First-principles data

[GGA-PBEsol] alpha-aluminum(III) oxide (space group R-3c), (0001) surface, 8.7 Å film: ionization energy = 6.56 eV